Task: estimate the r²SCAN+rVV10 result for a Hf atom (bonded to 4 I, and to 2 O of the surface) of intact adsorbed HfI4 on hydroxylated anatase TiO2 (001) facet with 4.7 singly coordinated OH groups per nm² (surface coverage 0.78 nm⁻²) (remark: the real surface's full reconstruction is left out).
Answer: smallest bonded Hf–I distance 2.75 Å, length of the longest hafnium–iodine bond 2.92 Å, shortest Hf–O bond length to the surface 2.07 Å, longest Hf–O(surf) bond length 2.08 Å and height z (z = 0 at the top heavy atom of the adsorbate-free surface) 1.1 Å